1. adsorbed OH on bare Cu(111), coverage 1.14 per nm², intact: rev-vdW-DF2 shortest O-Cu bond length between adsorbate and surface 2.02 Å